First-principles data

Crystal	Space group	Theory	Remark	Bulk modulus divided by modulus of rigidity	Longitudinal sound velocity [km/s]	Transverse speed of sound [km/s]	Average acoustic velocity [km/s]	Debye temperature TD [K]	Minimum phonon thermal conductivity [W m⁻¹ K⁻¹]
Y2GeMoO8	I-4	r²SCAN	-	4.90	5.99	2.40	2.72	354	1.1
Sc4GeP2	Cmcm	r²SCAN	metallic, and in good metals electrons carry most of the heat	1.83	6.49	3.65	4.06	443	1.0
Ca3Zr2NbN6	C2/m, #12	r²SCAN	metallic, and in good metals electrons carry most of the heat	1.32	8.48	5.20	5.74	730	1.9
Ti5ZnSb2	I4/mcm, #140	r²SCAN	metallic, and in good metals electrons carry most of the heat	1.76	5.85	3.32	3.69	423	1.0